Simulation summary

one-shot HSE06 on r2SCAN+rVV10 orbitals and geometries gives a free-standing (101) film of 7 cation layers cut from monoclinic (P21/c) HfO2 (bare) (remark: not checked against measurements; the k-mesh can miss a band edge) a mean IE of the two faces of 7.25 eV, an EA (average of both surfaces) of 1.55 eV and a calculated band-gap energy (counting any surface states) of 5.70 eV.

one-shot HSE06 on r2SCAN+rVV10 orbitals and geometries predicts that a free-standing (211) slab of antipolar orthorhombic (Pbca) Hf0.5Zr0.5O2 with 2 cation layers (hkl relative to a 10.0 Å × 5.2 Å × 5.1 Å cell, alternating Hf and Zr cation planes, unpassivated) (remark: this method missed its lab check; it may have no barrier to the lower form; only metastable; the k-mesh can miss a band edge) has an ionization energy (IE) from the bulk VBM to the higher of the two faces' vacuum levels of 8.15 eV and an ionization energy from the bulk VBM at the surface with the lower vacuum level of 8.12 eV.

one-shot HSE06 on r2SCAN+rVV10 orbitals and geometries predicts that an unsupported 5-cation-layer (111) slab cleaved from ferroelectric o-ZrO2 (Pca21) (polar axis along c, 6 H2O adsorbed on each surface per 46 Å² cell) (remark: this method missed its lab check; some molecules are loosely bound and turn easily; sensitive to the arrangement of H; the k-mesh can miss a band edge) has an ionisation energy from the bulk band edge (polarisation's positive face) of 5.82 eV and an IE from the bulk valence band edge (P⁻ face) of 8.57 eV.